First-principles data

Within DFT (PBEsol), CoNi₂PtSi₄ [Pm] ([100] axis strained uniaxially by +0.8%) is found to have a volume of 12.6 Å³ per atom.
HfN₃TiZr [P3m1] was studied in DFT (PBEsol), where its calculated band gap equals 0.00 eV.